Computed values

Stillinger-Weber (force field) run on Cd5SeTe4 in I-4 finished: softest optical mode frequency at q = 0 (negative if unstable) = 73.23 cm⁻¹